Computed values

silicon, defect pair of a substitutional S dopant and a Cl interstitial defect, charge 0, spin 1/2, about Cs symmetry, nucleus: Si with 4 Si at 2.35 to 2.36 Å, 3.4 Å from the atom with the most spin by r²SCAN on HSE06 geometries (remark: the isotropic part lacks core polarization) → ²⁹Si a_iso -31.4 MHz, ²⁹Si anisotropic hyperfine parameter b (with A∥ = a + 2b) 1.66 MHz